Calculated properties

C$_2$H$_5$* on dmpd-precovered Ru(0001) (1.3 dmpd/nm²), 1.59 nm² cell, dmpd: 2,4-dimethylpentadienyl by r²SCAN+rVV10//rev-vdW-DF2 (remark: the same calculation in rev-vdW-DF2 missed its lab check on clean surfaces; the clean surface's cell may differ in width) → ΔΔE_ads vs. clean surface (positive = weaker binding) 0.18 eV